Computed values

DFT-r2SCAN run on β-SiC, vacancy-assisted diffusion of substitutional Al on Si sites, path: the lowest for long-range travel, charge -1 (remark: a change of spin could lower the barrier; the pair may not be bound; not checked against measurements) finished: activation energy for migration = 4.57 eV, ΔV_m (> 0 if the migration barrier rises under compression) = 11.3 Å^3, strain derivative of the migration barrier for biaxial strain in the (001) plane (tensile positive), minimum over orientations = -340 meV/%, highest slope of migration energy vs. tensile biaxial strain in the (001) plane among hop orientations = 26 meV/%, minimum strain derivative of the migration barrier over orientations, uniaxial stress along [110] (tensile strain positive) = -187 meV/%, upper limit over orientations of the slope of hopping barrier versus tensile strain, uniaxial loading along [110] = 46 meV/%
RPBE on r2SCAN geometries run on orthorhombic rhodium silicide RhSi in Pnma, vacancy-mediated migration of Cu, Si sublattice, paired with V_Si, lattice parameters b < a < c (remark: not checked against measurements; activation energies built on it missed their lab check) finished: migration barrier E_m (∥ [010]) = 0.51 eV, upper-bound activation energy for migration in three dimensions = 1.58 eV, E_saddle,max (solute hops) − E_min (solute–vacancy pair) = 0.30 eV
RPBE on r2SCAN geometries run on cubic OsAl intermetallic in Pm-3m, vacancy-mediated migration of Cu, substitutional on the Os site, paired with V_Os (remark: not checked against measurements; an upper bound; activation energies built on it missed their lab check) finished: barrier to long-range 3D migration = 2.88 eV, E_saddle,max (solute hops) − E_min (solute–vacancy pair) = 1.85 eV
RPBE run on diffusion of the pair of substitutional Al and a vacancy on Si sites along the (110) twin boundary in MnP-type NiSi (remark: not checked against measurements) finished: ΔE_m ([001]) = 1.60 eV, ΔE_m ([1-10]) = 1.60 eV, minimum migration barrier over directions, relative to the bulk value = 0.26 eV, migration barrier in the easiest direction minus the bulk's, plus the segregation energy = -0.57 eV
RPBE run on diffusion of the Si vacancy along the coincidence interface of C54 TiSi2(001) with N-terminated TiN(111), matched at 7:19 surface cells, rotated by 4.2°, TiN strained by -3.1% and -3.6%, with a the shortest axis and c the longest (remark: the same calculation in r2SCAN missed its lab check; an idealized interface) finished: ΔE_m ([110]) = 1.01 eV, in-plane diffusion barrier normal to [110] = 1.01 eV, minimum migration barrier over directions, relative to the bulk value = 0.61 eV, migration barrier in the easiest direction minus the bulk's, plus the segregation energy = -2.21 eV
DFT-r2SCAN run on diffusion of the interstitial C along the coincidence interface of Al3Sc(111) with N-terminated TiN(111), coincidence-site match of 1:4 surface cells, θ = 0°, TiN strain -3.4%, -3.4% (remark: this method missed its lab check; an idealized interface) finished: ΔE_m ([10-1]) = 1.11 eV, ΔE_m ([-12-1]) = 1.11 eV, minimum migration barrier over directions, relative to the bulk value = -0.87 eV, migration barrier in the easiest direction minus the bulk's, plus the segregation energy = -0.99 eV
DFT-r2SCAN run on TaB2 in P6/mmm, Cr migration by the interstitial mechanism (remark: not checked against measurements; the ideal crystal is unstable in this method) finished: E_m in the (001) plane = 2.38 eV, barrier to long-range 3D migration = 2.99 eV, solution energy at the highest saddle point, relative to bulk Cr = 9.21 eV, E_int − E_min, with E_int for the true interstitial and E_min for the lowest-energy form, on a host site = 1.70 eV, direct interstitial hopping barrier (no intermediate substitutional configuration) = 0.69 eV
DFT-PBEsol run on Ag, vacancy-assisted diffusion of substitutional Sn on Ag sites, path: the lowest for long-range travel finished: activation energy for migration = 0.76 eV
DFT-r2SCAN run on Nb4N3 in I4/mmm, Ti migration by the interstitial mechanism (remark: not checked against measurements) finished: E_m in the (001) plane = 1.92 eV, barrier to long-range 3D migration = 3.07 eV, solution energy at the highest saddle point, relative to bulk Ti = 7.54 eV
optB86b-vdW on r2SCAN geometries run on cubic Ta in Im-3m, vacancy-mediated migration of Be, substitutional on the Ta site, paired with V_Ta (remark: not checked against measurements) finished: barrier to long-range 3D migration = 0.90 eV, E_saddle,max (solute hops) − E_min (solute–vacancy pair) = 0.79 eV, solute–vacancy binding enthalpy at 0 K (positive when the pair is bound) = 0.47 eV
DFT-PBEsol run on C-type Y2O3, vacancy-assisted diffusion of substitutional Sc on Y sites, path: the lowest for long-range travel, charge -3 (remark: not checked against measurements) finished: activation energy for migration = 2.59 eV
RPBE on r2SCAN geometries run on cubic titanium nitride TiN in Fm-3m, Cd_i diffusion (remark: not checked against measurements) finished: barrier to long-range 3D migration = 0.50 eV, solution energy at the highest saddle point, relative to bulk Cd = 14.16 eV